cubic Zn7MgO8 [Fm-3m] was studied in DFT-PBE (remark: doubtful: it includes the strain energy of another functional's geometry), where its energy of mixing from ZnO and MgO in the Fm-3m structure equals -1.860 meV/atom.